{"compound": "monoclinic Al2B4As3PSb2", "space_group": "Cm", "method": "GGA-PBEsol", "heat of formation [eV atom⁻¹]": 0.08}
{"compound": "monoclinic Hf3S4Te2", "space_group": "C2/m", "system": "isolated sheet, 1-layer", "method": "r²SCAN+SOC", "remark": "doubtful: it includes the strain energy of another functional's geometry", "heat of formation [eV atom⁻¹]": -1.51}
{"compound": "MnPdCo6", "space_group": "P-6m2", "method": "OFR2", "remark": "doubtful: it includes the strain energy of another functional's geometry", "heat of formation [eV atom⁻¹]": 0.10}
{"compound": "tetragonal BaPdInSn2", "space_group": "I4mm", "method": "LDA", "remark": "doubtful: it includes the strain energy of another functional's geometry", "heat of formation [eV atom⁻¹]": -0.66}